Calculated properties

compound, symmetry, theory, result
SrThBr6, "C2/m, No. 12", r2SCAN+rVV10, nearest neighbours (Th–Br) 2.82 Å; nearest neighbours (Sr–Br) 3.02 Å
Ce4PaS10, "I4/m, No. 87", DFT (r2SCAN), net magnetic moment 0.07 μB/atom